Calculated properties

Compound	Space group	Case	Method	Result
(100) InGaPAs surface	Pmn2₁, No. 31	8.3 Å thick layer	DFT-LDA	CBM depth below vacuum 4.1 eV
ordered Sn₀.₂₅Ge₀.₇₅O₂	P2, No. 3	-	GGA-PBEsol	ΔE_f -1.7 eV atom⁻¹